| formula | symmetry | case | method | result |
|---|---|---|---|---|
| BaPd<sub>3</sub>O<sub>4</sub> | Pm-3n, #223 | - | PBEsol+DMFT | largest lasting moment of a d shell in the paramagnet 0.077 μB; largest instantaneous moment of a d shell 0.938 μB; mass enhancement of the quasiparticles 1.207 |
| CaMnAsH | P4/nmm, #129 | (1 0 0) surface, 7.6 Å film | PBEsol+DMFT | largest lasting moment of a d shell in the paramagnet 3.312 μB; largest instantaneous moment of a d shell 3.494 μB |